Calculated properties

We ran r2SCAN on the (101) surface of SrHfO3 (Pnma) and found that its surface energy per unit area is 1.33 J m⁻².
We ran Boltzmann equation in r²SCAN+rVV10 on InGa3Se4 (P63mc) and found that its off-diagonal share of the lattice thermal conductivity at 300 K from r2SCAN Boltzmann transport is 0.00 %, its ratio of largest to smallest principal lattice thermal conductivity at 300 K from the phonon Boltzmann equation at the r²SCAN level is 23.84, its 300 K lattice thermal conductivity (LTC) in the lowest-κ direction from r2SCAN Boltzmann transport calculations is 0.69 W/m-K, its r2SCAN BTE mode-averaged phonon linewidth normalized by frequency at 300 K is 0.80 % and its directionally averaged lattice thermal conductivity κ_L at 300 K from the r2SCAN phonon BTE is 11.25 W/m-K.
We ran r²SCAN with the gap of HSE06, with independent particles on LiBC (I4/mcm) and found that its Im(ñ) of the film at 248 nm is 0.64 and its n_film(248 nm) is 1.36.
We ran r2SCAN on cubic ZrTa3N4 (zirconium tantalum nitride) (Pm-3m) and found that its formation energy from the elements is -1.20 eV/atom.